First-principles data

Q: What does HSE06 (partly with r²SCAN force constants) + T-matrix give for the point defect $\mathrm{H_{i}}$ in wurtzite gallium nitride (P6$_{3}$mc) (charge +1) (remark: not checked against measurements; the defect's scattering is probably a little low; a weak resonance can come from the cell's size; rough, as an atom is too loosely held to be harmonic)?
A: The phonon frequency at the scattering resonance is 2.6 THz.

Q: What does HSE06 (partly with r²SCAN force constants) + T-matrix give for the point defect $\mathrm{Ta_{C}}$ in 3C-silicon carbide (charge +3, Ta relaxed off the site, like an interstitial beside a vacancy) (remark: not checked against measurements; the defect's scattering is probably a little low; a weak resonance can come from the cell's size)?
A: The phonon frequency at the scattering resonance is 3.4 THz.

Task: estimate the r²SCAN + T-matrix result for the point defect $\mathrm{Ga_{B}}$ in zinc-blende boron nitride (neutral) (remark: not checked against measurements).
Answer: phonon frequency at the scattering resonance 7.3 THz

Task: estimate the HSE06 (partly with r²SCAN force constants) + T-matrix result for the point defect $\mathrm{Sb_{Al}}$ in zinc-blende aluminum arsenide (neutral) (remark: not checked against measurements; from a small supercell, whose images affect the defect strongly; the force constants are rough).
Answer: phonon frequency at the scattering resonance 1.3 THz

Task: estimate the PBEsol (partly with r²SCAN force constants) + T-matrix result for the point defect $\mathrm{Ni_{i}}$ in cubic boron arsenide (F$\bar{4}$3m) (neutral) (remark: not checked against measurements).
Answer: phonon frequency at the scattering resonance 2.0 THz

Task: estimate the r²SCAN + T-matrix result for the point defect $\mathrm{O_{C}}$ in C (carbon) (Fd$\bar{3}$m) (charge +2) (remark: not checked against measurements).
Answer: phonon frequency at the scattering resonance 8.1 THz

Task: estimate the HSE06 (partly with r²SCAN force constants) + T-matrix result for the point defect $\mathrm{Y_{Si}}$ in diamond cubic silicon (charge +1, Y relaxed off the site) (remark: not checked against measurements; rough, as its electronic state depends on the k-points).
Answer: phonon frequency at the scattering resonance 1.9 THz

Task: estimate the HSE06 (partly with r²SCAN force constants) + T-matrix result for the point defect $\mathrm{C_{P}}$ in zinc-blende indium phosphide (charge -1) (remark: not checked against measurements; the defect's scattering is probably a little low; a weak resonance can come from the cell's size).
Answer: phonon frequency at the scattering resonance 3.1 THz

Q: What does r²SCAN + T-matrix give for Fe on In's site in zinc-blende InAs (F-43m) (neutral, 5 unpaired electrons) (remark: not checked against measurements; leaves out scattering by the defect's spin or reorientation; the host's gap nearly or wholly closes in this functional)?
A: The phonon frequency at the scattering resonance is 2.4 THz.

Q: What does HSE06 (partly with r²SCAN force constants) + T-matrix give for the point defect $\mathrm{O_{Ge}}$ in diamond-cubic germanium (charge -1, 1 unpaired electron, O relaxed off the site, like an interstitial beside a vacancy) (remark: not checked against measurements; leaves out scattering by the defect's spin or reorientation; from a small supercell, whose images affect the defect strongly; rough, as an atom is too loosely held to be harmonic)?
A: The phonon frequency at the scattering resonance is 1.5 THz.

Task: estimate the PBEsol (partly with r²SCAN force constants) + T-matrix result for the point defect $\mathrm{Si_{N}}$ in wurtzite aluminum nitride (P6$_{3}$mc) (charge -1) (remark: not checked against measurements; the defect's scattering is probably a little low; a weak resonance can come from the cell's size; the change in the bonds probably reaches beyond the atoms calculated).
Answer: phonon frequency at the scattering resonance 4.5 THz

Q: What does PBEsol (partly with r²SCAN force constants) + T-matrix give for H on O's site in ZnInGaO4 (R3m) (ordered model, (1 Ga + 3 Zn)-coordinated O site, charge +1) (remark: not checked against measurements; the defect's scattering is probably a little low; a weak resonance can come from the cell's size; the real, disordered material conducts heat much less well)?
A: The phonon frequency at the scattering resonance is 2.4 THz.

Task: estimate the r²SCAN + T-matrix result for the point defect $\mathrm{Sn_{As}}$ in zinc-blende gallium arsenide (charge -1) (remark: not checked against measurements; the defect's scattering is probably a little low; a weak resonance can come from the cell's size).
Answer: phonon frequency at the scattering resonance 1.9 THz

Q: What does r²SCAN + T-matrix give for the point defect $\mathrm{Ge_{Al}}$ in α-alumina (R$\bar{3}$c) (charge -1) (remark: not checked against measurements; the defect's scattering is probably a little low; a weak resonance can come from the cell's size)?
A: The phonon frequency at the scattering resonance is 4.1 THz.

Task: estimate the r²SCAN + T-matrix result for interstitial Mg in beta-Si3N4 (P63/m) (charge +2) (remark: not checked against measurements; the defect's scattering is probably a little low; a weak resonance can come from the cell's size; this method makes the pure crystal's conductivity far too high; rough, as an atom is too loosely held to be harmonic).
Answer: phonon frequency at the scattering resonance 3.1 THz

Task: estimate the HSE06 (partly with r²SCAN force constants) + T-matrix result for Au on Zn's site in wurtzite ZnO (P63mc) (charge -1, Au relaxed off the site) (remark: not checked against measurements; the defect's scattering is probably a little low; a weak resonance can come from the cell's size).
Answer: phonon frequency at the scattering resonance 1.7 THz

Task: estimate the PBEsol (partly with r²SCAN force constants) + T-matrix result for the point defect $\mathrm{Zn_{Si}}$ in zinc-blende GeSi (F$\bar{4}$3m) (ordered model, charge -2) (remark: not checked against measurements; the real, disordered material conducts heat much less well).
Answer: phonon frequency at the scattering resonance 2.0 THz